[ωB97X-D3(BJ)] gaseous OH, name: hydroxyl radical: zero-point energy = 0.232 eV, harmonic wavenumber = 3744 cm-1
[ωB97X-D3(BJ)] gaseous SiCl2(AsH3)⁻, doublet, in loosely held pieces, anion of: (arsine)dichlorosilicon: zero-point energy = 0.702 eV, lowest harmonic wavenumber = 34 cm-1, highest harmonic wavenumber = 2298 cm-1
[ωB97X-D3(BJ)] gaseous W(CO)3(N2), name: tricarbonyl(dinitrogen)tungsten: zero-point energy = 0.911 eV
[ωB97X-D3(BJ)] gaseous SnMe3(CH2SiMe3), name: trimethyl(trimethylsilylmethyl)tin: zero-point energy = 6.735 eV